Computed values

| compound | system | method | remark | result |
|---|---|---|---|---|
| hydroxylated w-ZnO(0001) with a bridging OH coverage of 5.6 nm⁻² | Sn atom (in I3Sn; bonded to 3 I, and to 2 O of the surface) of the adsorbed product of the step O-H* + SnI4 → O-SnI3* + HI, surface coverage 0.92 nm⁻² | PBEsol ΔSCF on r2SCAN+rVV10 geometries | its lab check passed, but had no case like this; the slab has an unscreened polarization field; the slab's own field lowers the top's lines by roughly 0.2 eV against the substrate's; its calibration, in a metal, may not carry over; the product may have lower forms; less sure, as electrons probably drifted into a level that the hole pulls down | EB(Sn 3d5/2) (adsorbate-free surface E_vac = 0, calibrated to one experimental line) 490.13 eV |
| OH-terminated m-HfO₂(1̄11) (terminal OH: 2.3 nm⁻², bridging OH: 2.3 nm⁻²) | Sn atom (bonded to 4 N, and to O of the surface) of intact adsorbed Sn(NMe2)4, surface coverage 0.76 nm⁻² | PBEsol ΔSCF on r2SCAN+rVV10 geometries | its lab check passed, but had no case like this; its calibration, in a metal, may not carry over; at best metastable, as a reacted form is lower | EB(Sn 3d5/2) (adsorbate-free surface E_vac = 0, calibrated to one experimental line) 491.00 eV |
| bare Cu(111) | Sn atom (bonded to 4 F) of intact adsorbed SnF4, coverage 1.14 per nm² | RPBE ΔSCF on r2SCAN+rVV10 geometries | its lab check passed, but had no case like this; partly dissociated, with a bond stretched by over 18%; its calibration, in a metal, may not carry over | BE(Sn 3d5/2) relative to the Fermi edge with single-line experimental calibration 486.55 eV |